crystal	case	theory	remark	bond-averaged Br-La ICOHP for added Br atoms with La coordination number 3 [eV]	average Br–La ICOBI of added Br atoms coordinated to 3 La
hydroxylated (0001) face of hexagonal-phase La2O3 in a rearranged configuration with OH, after exchanging 7.5 OH per square nanometer for bromine	simulation cell with a 1.20 nm² cross-section parallel to the surface	r2SCAN+rVV10	a rebuilt layer, which a real surface needn't reach; from a provisional projection	-1.77	0.29